{"formula": "AlF3/α-AlF3(01-12) with one AlF3 unit added", "case": "ligand transfer F* + In(CH3)3 → CH3* + InF(CH3)2, which hands CH3 to the added Al atom (originally bonded to 5 F), periodic surface cell, 1.92 nm² in area", "xc": "r2SCAN+rVV10", "remark": "the saddle covers only part of the step", "C-Al distance at the transition state (a bond that the reaction forms) [Å]": 2.56, "In-F distance at the transition state (a bond that the reaction forms) [Å]": 2.33, "In-C distance at the transition state (a bond that the reaction breaks) [Å]": 2.29, "F-Al distance at the transition state (a bond that the reaction breaks) [Å]": 1.70, "lower bound on the transition state's imaginary frequency [cm-1]": 116}